First-principles data

- Ta5 cluster adsorbed on the clean (-111) surface of monoclinic HfO<sub>2</sub>, minimum-energy configuration found, non-reacted with the surface: r²SCAN+rVV10 (remark: this method missed its lab check; rests on an intact structure that is metastable against reacting with the surface) energy gain per atom on clustering of isolated adatoms (positive if clustering is favorable) 2.43 eV, dissociation energy for loss of one atom as an isolated adatom 3.36 eV, E<sub>frag</sub> (3 + 2 atoms, fragments adsorbed) 3.63 eV
- cluster of 6 Co atoms on Mo(110), minimum-energy configuration found, non-reacted with the surface: RPBE (remark: the same calculation in r2SCAN+rVV10 missed its lab check; its magnetic state differs between methods) energy gain per atom on clustering of isolated adatoms (positive if clustering is favorable) 0.17 eV, dissociation energy for loss of one atom as an isolated adatom 0.33 eV, excess energy per atom relative to the bulk metal 0.23 eV, average binding energy per atom of the supported cluster, free-atom reference (positive = bound) 4.12 eV, E<sub>frag</sub> (4 + 2 atoms, fragments adsorbed) 0.35 eV, E<sub>frag</sub> (3 + 3 atoms, fragments adsorbed) 0.58 eV
- clean InP(110) surface with an adsorbed W_2 cluster, most stable structure found, including reactions with the surface: r²SCAN+rVV10 (remark: this method missed its lab check; an atom lies within the surface; it reacts with the surface, and a lower structure may well be missing) energy gain per atom on clustering of isolated adatoms (positive if clustering is favorable) 0.31 eV, excess energy per atom relative to the bulk metal 2.76 eV, average binding energy per atom of the supported cluster, free-atom reference (positive = bound) 5.60 eV
- cluster of 5 Pt atoms on Ru(0001), minimum-energy configuration found, non-reacted with the surface: r²SCAN+rVV10 (remark: this method missed its lab check; a larger cell may hold a lower, longer shape) energy gain per atom on clustering of isolated adatoms (positive if clustering is favorable) 0.35 eV, dissociation energy for loss of one atom as an isolated adatom 0.62 eV, excess energy per atom relative to the bulk metal 0.18 eV, average binding energy per atom of the supported cluster, free-atom reference (positive = bound) 5.93 eV, E<sub>frag</sub> (3 + 2 atoms, fragments adsorbed) 0.64 eV
- supported Co_2 cluster on θ-TaN(0001) terminated by a complete NH layer at the next N positions, minimum-energy configuration found, non-reacted with the surface: PBEsol (remark: the same calculation in r2SCAN+rVV10 missed its lab check; rests on an intact structure that is metastable against reacting with the surface; an idealized termination) energy gain per atom on clustering of isolated adatoms (positive if clustering is favorable) -0.48 eV, dissociation energy for loss of one atom as an isolated adatom -0.96 eV, excess energy per atom relative to the bulk metal 2.69 eV, average binding energy per atom of the supported cluster, free-atom reference (positive = bound) 3.13 eV
- a 3-atom Ag cluster on bare ZrN(100), lowest form found, unreacted with the surface: PBEsol (remark: the same calculation in r2SCAN+rVV10 missed its lab check) energy gain per atom on clustering of isolated adatoms (positive if clustering is favorable) 0.21 eV, excess energy per atom relative to the bulk metal 0.94 eV, average binding energy per atom of the supported cluster, free-atom reference (positive = bound) 2.15 eV
- cluster of 2 Pd atoms on Ta(110), minimum-energy configuration found, non-reacted with the surface: r²SCAN+rVV10 (remark: this method missed its lab check) energy gain per atom on clustering of isolated adatoms (positive if clustering is favorable) 0.01 eV, dissociation energy for loss of one atom as an isolated adatom 0.01 eV, average binding energy per atom of the supported cluster, free-atom reference (positive = bound) 5.47 eV
- a 5-atom Co cluster on bare β-Mo2N(001), lowest form found, unreacted with the surface: PBEsol (remark: the same calculation in r2SCAN+rVV10 missed its lab check; rests on an intact structure that is metastable against reacting with the surface) energy gain per atom on clustering of isolated adatoms (positive if clustering is favorable) 0.20 eV, dissociation energy for loss of one atom as an isolated adatom -0.02 eV, excess energy per atom relative to the bulk metal 0.91 eV, average binding energy per atom of the supported cluster, free-atom reference (positive = bound) 4.91 eV, E<sub>frag</sub> (3 + 2 atoms, fragments adsorbed) 0.28 eV
- a 3-atom W cluster on monolayer MoTe2, lowest form found, unreacted with the surface: PBEsol (remark: the same calculation in r2SCAN+rVV10 missed its lab check; an atom lies within the surface; includes the cost of raising sunken adatoms to the surface; rests on an intact structure that is metastable against reacting with the surface; the flat form isn't level) energy gain per atom on clustering of isolated adatoms (positive if clustering is favorable) -0.82 eV, dissociation energy for loss of one atom as an isolated adatom 1.07 eV
- Rh_3 cluster on OH/H-terminated Si(100)-(2×1) (one OH and one H per dimer, all OH on the same side of the dimer row), most stable structure found, including reactions with the surface: r²SCAN+rVV10 (remark: this method missed its lab check; may include a change of the surface itself; an atom lies within the surface; it reacts with the surface, and a lower structure may well be missing) energy gain per atom on clustering of isolated adatoms (positive if clustering is favorable) 0.68 eV, excess energy per atom relative to the bulk metal 0.16 eV, average binding energy per atom of the supported cluster, free-atom reference (positive = bound) 5.63 eV
- 4-atom nickel nucleus on the clean α-Al<sub>2</sub>O<sub>3</sub>(0001) surface, minimum-energy configuration found, non-reacted with the surface: PBEsol (remark: the same calculation in r2SCAN+rVV10 missed its lab check; the flat form isn't level) energy gain per atom on clustering of isolated adatoms (positive if clustering is favorable) 1.57 eV, dissociation energy for loss of one atom as an isolated adatom 2.36 eV, excess energy per atom relative to the bulk metal 1.91 eV, average binding energy per atom of the supported cluster, free-atom reference (positive = bound) 3.55 eV, E<sub>frag</sub> (2 + 2 atoms, fragments adsorbed) 2.08 eV
- a 5-atom Au cluster on bare TiC(100), lowest form found, unreacted with the surface: RPBE (remark: the same calculation in r2SCAN+rVV10 missed its lab check) energy gain per atom on clustering of isolated adatoms (positive if clustering is favorable) 0.68 eV, dissociation energy for loss of one atom as an isolated adatom 1.21 eV, excess energy per atom relative to the bulk metal 0.25 eV, average binding energy per atom of the supported cluster, free-atom reference (positive = bound) 2.20 eV, E<sub>frag</sub> (3 + 2 atoms, fragments adsorbed) 0.63 eV
- 4-atom Co nucleus on low-cristobalite SiO<sub>2</sub>(101) covered with 4.9 Si-CH<sub>3</sub> moieties per nm², minimum-energy configuration found, non-reacted with the surface: rev-vdW-DF2 (remark: the same calculation in r2SCAN+rVV10 missed its lab check; rests on an intact structure that is metastable against reacting with the surface) energy gain per atom on clustering of isolated adatoms (positive if clustering is favorable) 2.05 eV, excess energy per atom relative to the bulk metal 2.78 eV, average binding energy per atom of the supported cluster, free-atom reference (positive = bound) 2.39 eV, E<sub>frag</sub> (2 + 2 atoms, fragments adsorbed) 2.77 eV
- monolayer MoS<sub>2</sub> with an adsorbed Mn_6 cluster, minimum-energy configuration found, non-reacted with the surface: PBEsol (remark: the same calculation in r2SCAN+rVV10 missed its lab check) energy gain per atom on clustering of isolated adatoms (positive if clustering is favorable) 1.26 eV, dissociation energy for loss of one atom as an isolated adatom 1.51 eV, average binding energy per atom of the supported cluster, free-atom reference (positive = bound) 2.64 eV
- a 2-atom Ti cluster on Cu(100), lowest form found, unreacted with the surface: r²SCAN+rVV10 (remark: this method missed its lab check) energy gain per atom on clustering of isolated adatoms (positive if clustering is favorable) 0.32 eV, dissociation energy for loss of one atom as an isolated adatom 0.63 eV, excess energy per atom relative to the bulk metal 1.11 eV, average binding energy per atom of the supported cluster, free-atom reference (positive = bound) 3.76 eV
- a 4-atom Pt cluster on monolayer WSe2, lowest form found, unreacted with the surface: r²SCAN+rVV10 (remark: this method missed its lab check) energy gain per atom on clustering of isolated adatoms (positive if clustering is favorable) 1.13 eV, dissociation energy for loss of one atom as an isolated adatom 2.12 eV, excess energy per atom relative to the bulk metal 2.31 eV, average binding energy per atom of the supported cluster, free-atom reference (positive = bound) 3.80 eV, E<sub>frag</sub> (2 + 2 atoms, fragments adsorbed) 3.62 eV
- cluster of 4 Al atoms on Rh(111), minimum-energy configuration found, non-reacted with the surface: r²SCAN+rVV10 (remark: this method missed its lab check; a larger cell may hold a lower, longer shape; the program warned about an electronic state; the slab's magnetism may be an artefact) energy gain per atom on clustering of isolated adatoms (positive if clustering is favorable) 0.14 eV, dissociation energy for loss of one atom as an isolated adatom 0.12 eV, excess energy per atom relative to the bulk metal -1.15 eV, average binding energy per atom of the supported cluster, free-atom reference (positive = bound) 4.89 eV, E<sub>frag</sub> (2 + 2 atoms, fragments adsorbed) 0.45 eV
- clean MgO(100) surface with an adsorbed Al_5 cluster, minimum-energy configuration found, non-reacted with the surface: PBEsol (remark: the same calculation in r2SCAN+rVV10 missed its lab check) energy gain per atom on clustering of isolated adatoms (positive if clustering is favorable) 1.28 eV, dissociation energy for loss of one atom as an isolated adatom 1.26 eV, excess energy per atom relative to the bulk metal 1.13 eV, average binding energy per atom of the supported cluster, free-atom reference (positive = bound) 2.68 eV, E<sub>frag</sub> (3 + 2 atoms, fragments adsorbed) 2.24 eV
- 3-atom Al nanocluster on the (0001) face of 4H-SiC, with one hydrogen atom bound to each outermost silicon atom, minimum-energy configuration found, non-reacted with the surface: PBEsol (remark: the same calculation in r2SCAN+rVV10 missed its lab check; a cluster changed between flat and heaped in this method; the flat form isn't level) energy gain per atom on clustering of isolated adatoms (positive if clustering is favorable) 1.00 eV, dissociation energy for loss of one atom as an isolated adatom 1.80 eV, excess energy per atom relative to the bulk metal 2.24 eV, average binding energy per atom of the supported cluster, free-atom reference (positive = bound) 1.57 eV
- a 6-atom Mn cluster on bare TiN(111), ending in Ti, lowest form found, unreacted with the surface: RPBE (remark: the same calculation in r2SCAN+rVV10 missed its lab check; a larger cell may hold a lower, longer shape; the program warned about an electronic state; the slab's magnetism may be an artefact) energy gain per atom on clustering of isolated adatoms (positive if clustering is favorable) 0.32 eV, dissociation energy for loss of one atom as an isolated adatom 0.88 eV
- cluster of 3 Au atoms on a single layer of 1T-HfS<sub>2</sub>, minimum-energy configuration found, non-reacted with the surface: PBEsol (remark: the same calculation in r2SCAN+rVV10 missed its lab check; rests on an intact structure that is metastable against reacting with the surface) energy gain per atom on clustering of isolated adatoms (positive if clustering is favorable) 0.53 eV, dissociation energy for loss of one atom as an isolated adatom 1.06 eV
- clean IrO<sub>2</sub>(110) surface with an adsorbed Ir_2 cluster, minimum-energy configuration found, non-reacted with the surface: RPBE (remark: the same calculation in r2SCAN+rVV10 missed its lab check; may include a change of the surface itself; the thin slab distorts) energy gain per atom on clustering of isolated adatoms (positive if clustering is favorable) 0.97 eV, dissociation energy for loss of one atom as an isolated adatom 1.95 eV
- a 6-atom Cu cluster on bare monoclinic ZrO2(-111), lowest form found, unreacted with the surface: PBEsol (remark: the same calculation in r2SCAN+rVV10 missed its lab check) energy gain per atom on clustering of isolated adatoms (positive if clustering is favorable) 1.42 eV, dissociation energy for loss of one atom as an isolated adatom 2.02 eV, excess energy per atom relative to the bulk metal 1.21 eV, average binding energy per atom of the supported cluster, free-atom reference (positive = bound) 2.86 eV, E<sub>frag</sub> (4 + 2 atoms, fragments adsorbed) 1.62 eV, E<sub>frag</sub> (3 + 3 atoms, fragments adsorbed) 2.61 eV
- clean GaN(10-10) surface with an adsorbed Au_5 cluster, minimum-energy configuration found, non-reacted with the surface: PBEsol (remark: the same calculation in r2SCAN+rVV10 missed its lab check; a larger cell may hold a lower, longer shape) energy gain per atom on clustering of isolated adatoms (positive if clustering is favorable) 0.89 eV, dissociation energy for loss of one atom as an isolated adatom 1.03 eV, excess energy per atom relative to the bulk metal 0.72 eV, average binding energy per atom of the supported cluster, free-atom reference (positive = bound) 3.01 eV, E<sub>frag</sub> (3 + 2 atoms, fragments adsorbed) 0.98 eV
- a 5-atom Cu cluster on bare rutile TiO2(110), lowest form found, unreacted with the surface: rev-vdW-DF2 (remark: the same calculation in r2SCAN+rVV10 missed its lab check; depends on the slab's thickness) energy gain per atom on clustering of isolated adatoms (positive if clustering is favorable) 0.67 eV, excess energy per atom relative to the bulk metal 1.10 eV, average binding energy per atom of the supported cluster, free-atom reference (positive = bound) 2.50 eV, E<sub>frag</sub> (3 + 2 atoms, fragments adsorbed) 1.20 eV
- 3-atom Co cluster on bare NiSi(010), in the setting Pnma, whose b is the shortest axis, most stable structure found, including reactions with the surface: RPBE (remark: the same calculation in r2SCAN+rVV10 missed its lab check; may include a change of the surface itself; it reacts with the surface, and a lower structure may well be missing; the thin slab distorts; the surface is metastable, as it has a lower form) energy gain per atom on clustering of isolated adatoms (positive if clustering is favorable) 0.06 eV, excess energy per atom relative to the bulk metal -0.33 eV, average binding energy per atom of the supported cluster, free-atom reference (positive = bound) 4.68 eV
- cluster of 2 Au atoms on a 1L h-BN sheet, minimum-energy configuration found, non-reacted with the surface: r²SCAN+rVV10 (remark: this method missed its lab check) energy gain per atom on clustering of isolated adatoms (positive if clustering is favorable) 1.26 eV, dissociation energy for loss of one atom as an isolated adatom 2.52 eV, excess energy per atom relative to the bulk metal 2.02 eV, average binding energy per atom of the supported cluster, free-atom reference (positive = bound) 1.80 eV
- a 6-atom Mo cluster on monolayer 1T-PtSe2, lowest form found, unreacted with the surface: r²SCAN+rVV10 (remark: this method missed its lab check; a larger cell may hold a lower, longer shape; rests on an intact structure that is metastable against reacting with the surface) energy gain per atom on clustering of isolated adatoms (positive if clustering is favorable) 1.89 eV, dissociation energy for loss of one atom as an isolated adatom 3.07 eV, excess energy per atom relative to the bulk metal 2.47 eV, average binding energy per atom of the supported cluster, free-atom reference (positive = bound) 3.52 eV, E<sub>frag</sub> (4 + 2 atoms, fragments adsorbed) 4.21 eV, E<sub>frag</sub> (3 + 3 atoms, fragments adsorbed) 3.84 eV
- a 5-atom Cu cluster on bare AlN(10-10), lowest form found, unreacted with the surface: PBEsol (remark: the same calculation in r2SCAN+rVV10 missed its lab check) energy gain per atom on clustering of isolated adatoms (positive if clustering is favorable) 0.82 eV, dissociation energy for loss of one atom as an isolated adatom 1.23 eV, excess energy per atom relative to the bulk metal 0.86 eV, average binding energy per atom of the supported cluster, free-atom reference (positive = bound) 3.21 eV, E<sub>frag</sub> (3 + 2 atoms, fragments adsorbed) 1.08 eV
- cluster of 3 Rh atoms on W(110), minimum-energy configuration found, non-reacted with the surface: RPBE (remark: the same calculation in r2SCAN+rVV10 missed its lab check) energy gain per atom on clustering of isolated adatoms (positive if clustering is favorable) 0.04 eV, dissociation energy for loss of one atom as an isolated adatom 0.15 eV, excess energy per atom relative to the bulk metal -0.81 eV, average binding energy per atom of the supported cluster, free-atom reference (positive = bound) 5.80 eV
- a 4-atom Sn cluster on Ti(0001), lowest form found, unreacted with the surface: r²SCAN+rVV10 (remark: this method missed its lab check; the slab's magnetism may be an artefact) energy gain per atom on clustering of isolated adatoms (positive if clustering is favorable) 0.11 eV, dissociation energy for loss of one atom as an isolated adatom 0.14 eV, average binding energy per atom of the supported cluster, free-atom reference (positive = bound) 4.42 eV, E<sub>frag</sub> (2 + 2 atoms, fragments adsorbed) -0.04 eV
- cluster of 6 Ag atoms on Pt(111), minimum-energy configuration found, non-reacted with the surface: PBEsol (remark: the same calculation in r2SCAN+rVV10 missed its lab check) energy gain per atom on clustering of isolated adatoms (positive if clustering is favorable) 0.20 eV, dissociation energy for loss of one atom as an isolated adatom 0.29 eV, excess energy per atom relative to the bulk metal 0.00 eV, average binding energy per atom of the supported cluster, free-atom reference (positive = bound) 3.09 eV, E<sub>frag</sub> (4 + 2 atoms, fragments adsorbed) 0.51 eV, E<sub>frag</sub> (3 + 3 atoms, fragments adsorbed) 0.47 eV